r2SCAN+rVV10 predicts that Cu₁₀PtCo (C2/m) has a density of states within about 0.4 eV of the Fermi level of 0.339 states/eV per atom, a spin polarisation near the Fermi level of -13.15 %, a largest spin moment on one atom of 1.896 μB and an energy of mixing from PtCu5 and CoCu5 in the Cmmm structure of 4.964 meV/atom.

r2SCAN gives CuSr₆N (C2/m) a volume of 39.4 Å³/atom.

r2SCAN gives BiRbSTe (R3m) a computed band gap of 1.67 eV.

rSCAN gives AgAuYMg (F4̄3m) a density of states within about 0.2 eV of the Fermi level of 0.592 states/eV per atom and a mean Fermi velocity of 6.241 10⁵ m/s.